With DFT (LDA), we obtain for RbPbCl3 (R-3c) (remark: doubtful: it includes the strain energy of another functional's geometry) a formation energy of -1.60 eV per atom.